Calculated properties

Compound & Symmetry & System & Method & Remark & Result \\
\hline
RuPtAl$_2$ & Fm-3m & - & r2SCAN & - & lattice parameter along the a axis 6.006 angstrom \\
NiCu$_3$ & C2/m & (010) slab, 3.8 Å slab & MACE-MPA-0 (machine-learned potential) & - & specific surface energy 1.71 J/m^2 \\
Li$_9$Al$_4$ & P-1 & (110) slab, 13.0 Å slab & PBE & - & calculated E$_{gap}$ 0.00 eV \\
Hf$_3$SnSe$_2$S$_6$ & C2/m & - & PBE+D3(BJ) & - & cell volume per atom 22.8 Å^3/atom \\
TaRuSb & F-43m & - & HSE06@PBE & - & calculated largest energy gap near the Fermi level 1.402 eV; calculated highest occupied to lowest unoccupied eigenvalue gap 1.402 eV \\
In$_2$AlGaAs$_3$Sb & Pm & zinc-on-aluminum substitution, sublattice concentration 1/4 & PBEsol & - & substitutional energy 0.49 eV \\
HfTi2ZrSe7Te & - & sheet & PBEsol & doubtful & average DOS within approximately ±0.4 eV of the Fermi level 0.253 states/eV per atom \\
In$_2$SeS & P-6m2 & antimony-on-selenium substitution, 25% Sb-doped & HSE06 & doubtful & net spin magnetization integrated over the cell 0.000 μ_B; largest local spin magnetic moment μ$_{spin}$ 0.000 μ_B \\